Simulation summary

| Crystal | Space group | Theory | Remark | Mixing energy relative to ScNbGe and ScNbSn in the P4/nmm structure [meV atom⁻¹] |
|---|---|---|---|---|
| Sc$_{4}$Nb$_{4}$SnGe$_{3}$ | I4mm, no. 107 | DFT-r2SCAN | doubtful: the cell and its end members may not have kept one structure | 16.91 |